non-crystalline As2Se3, reaction As-Se + HCl → As-Cl + H-Se of one molecule with one As-Se bond, one typical bond, r = 2.42 Å, θ(As–Se–As) = 100°, nearest neighbors of attacked As: 3 Se, of leaving Se: 2 As by PBE0-D3(BJ) on r2SCAN+rVV10 geometries (remark: a learned potential made the glass) → theoretical band gap at Γ of the host cell before the molecule is added 2.72 eV, theoretical zone-centre energy gap of the cell before the neighbouring molecule reacts 2.66 eV, theoretical zone-center band gap of the reacted supercell 2.65 eV
amorphous InGaZnO_x (In/Ga/Zn molar ratio 2/1/2), 14 Ga atoms, sample 7, generated by quenching, no defect introduced by DFT-r2SCAN (remark: not checked against measurements; a learned potential made the glass) → initial-state σ(ΔEB) of Ga 1s across atoms 0.16 eV, most negative Ga 1s core-level binding-energy shift from the average (initial-state approximation) -0.35 eV, highest initial-state Ga 1s binding energy minus the mean for the same atoms 0.24 eV
wurtzite GaN (P63mc), B on Ga's site next to Ca on Ga's site, net spin 1 μB at charge 0 and 0 μB at charge -1 by DD-r2SCAN (remark: from an extrapolated curve; such barriers missed their lab check, and real ones can be far lower) → height of the crossing point above the initial-state minimum in the configuration coordinate diagram, hole capture at q = -1 0.17 eV
gallium(III) phosphide, Ga_i, total spin moment of 1 μB in the 0 charge state and 0 μB in the -1 charge state by DD-r2SCAN (remark: one charge is never the lowest (negative U); such values missed their lab check) → vertical photoluminescence energy for electron capture at charge 0 0.35 eV, optical ionization energy (vertical) for electron detrapping from charge -1 0.90 eV, vertical emission energy for radiative capture of a hole by the defect in charge state -1 1.45 eV, vertical valence-band-to-defect transition energy, initial charge 0 2.00 eV